DFT results

PET-MAD, anharmonic (SCPH), at 300 K, on a structure that the potential relaxed and DFT didn't predicts that AlRbSiO₄ (space group F4̄3m) (temperature: 300) has a V(300 K) from SCPH with an ML potential of 16.41 Å3/atom. r²SCAN gives barium thiocyanate (Ba(SCN)₂) (space group C2/c) an electronic part of the relative permittivity (ε_el) of 3.14, a frequency of the lowest Γ-point optical mode of 27 cm-1 and a max. Gamma-point phonon frequency (incl. LO/TO splitting) of 2130 cm-1. LDA gives BiPb₄In₂ (space group R3̄m) a D_calc of 10.70 g/cm3 and a N(E_F) of 0.52 per eV per atom. a learned potential, which relaxed it where DFT didn't predicts that RhTi₄N₂ (space group I4/mmm) has a MLIP-relaxed volume of 12.12 Å3/atom, an E_form (relaxed and evaluated with an ML potential) of -1.279 eV atom⁻¹ and an energy above the convex hull after relaxation with a machine-learned potential alone of 42 meV per atom. r2SCAN with spin-orbit coupling gives BiBaK (space group P6₃/mmc) a valence-band-edge spin splitting calculated with r²SCAN of 0.000 meV, a Rashba parameter at the VBM (r2SCAN) of 0.00 eV Å, a spin splitting at the bottom of the conduction band with the r2SCAN meta-GGA of 0.000 meV, a Rashba parameter at the conduction band minimum (r2SCAN) of 0.00 eV Å and a valence-band-edge valley splitting calculated with r²SCAN of 0.000 meV. r2SCAN+rVV10 predicts that In₂SeS₂ (space group I4₁md) has a net spin moment of 0.00 μB/atom. r²SCAN predicts that WV (space group Imma) has a ΔE_f of -0.08 eV atom⁻¹. HSE06 gives AgSiP (space group R3m) a ΔE_f of -0.09 eV atom⁻¹.